{"compound": "Sc3Zn", "space_group": "Pm-3m, no. 221", "method": "GGA-PBEsol", "E_form [eV atom⁻¹]": -0.11}
{"compound": "InB5AsSb5", "space_group": "P3m1", "method": "r²SCAN", "electronic DOS in a window of about ±0.4 eV centered on the Fermi energy [states/eV per atom]": 0.076}
{"compound": "In12C2P3N", "space_group": "P1, no. 1", "system": "ε_biax = +2.4% in the (001) plane", "method": "GGA-PBEsol", "volume [Å3/atom]": 20.6}
{"compound": "Hf3ZrCN2", "space_group": "R3m, no. 160", "method": "LDA", "remark": "doubtful: it includes the strain energy of another functional's geometry", "E_form [eV atom⁻¹]": -1.67}
{"compound": "Bi3In3ZrTe8", "space_group": "R-3m, no. 166", "method": "GGA-PBEsol", "calculated band-gap energy [eV]": 0.00}
{"compound": "C9H5N", "space_group": "P-1, no. 2", "system": "P = 1 GPa", "method": "rVV10", "remark": "doubtful", "electron band mass [m₀]": 2.40}
{"compound": "C4H3F2N", "space_group": "Pbca", "system": "at 3 GPa", "method": "DD-RSH-CAM", "calculated Eg^dir [eV]": 6.272}
{"compound": "Ga2GeTe", "space_group": "Pmn2_1, no. 31", "method": "GGA-PBEsol", "electronic DOS in a window of about ±0.4 eV centered on the Fermi energy [states/eV per atom]": 0.065, "energy relative to the ordered I-42d structure [meV/atom]": 34.91}
{"compound": "PbZrTi2O7", "space_group": "P2_1/m, no. 11", "method": "GGA-PBEsol", "remark": "doubtful: two programs disagree under PBEsol", "E_form [eV atom⁻¹]": -2.90}
{"compound": "manganese aluminum", "space_group": "P4/mmm, no. 123", "system": "+1.5% uniaxial strain parallel to [110]", "method": "BLYP", "electronic DOS in a window of about ±0.2 eV centered on the Fermi energy [states/eV per atom]": 0.541, "⟨vF⟩ [10⁵ m/s]": 4.616, "spin polarization near EF [%]": -41.20, "largest local spin magnetic moment μ_spin [Bohr magnetons]": 2.205, "experiment": "unstrained MnAl (τ, P4/mmm): ordered moment = 1.94 μB (for Mn)"}
{"compound": "MgTaPtAu", "space_group": "P4/mmm", "method": "GGA-PBEsol", "volume [Å3/atom]": 16.4}
{"compound": "Fe2GaSi", "space_group": "P4/mmm, no. 123", "method": "GGA-PBEsol", "volume [Å3/atom]": 10.9}